First-principles data

With ωB97X, we obtain for C₆H₁₇BiN₂O₅ [P1̄] a calculated smallest direct gap of 7.666 eV.
With r²SCAN+D3(BJ)-ATM, we obtain for Hf₃ZrO₈ [Amm2] ((001) biaxial strain, ε = +2%) a calculated smallest direct gap of 4.673 eV.
With HSE06 hybrid DFT, we obtain for NaBeP [P6₃/mmc] a calculated smallest direct gap of 2.575 eV.
Calculations on HgZn₃Se₄ [I4̄2m] with WC yield a calculated smallest direct gap of 0.552 eV.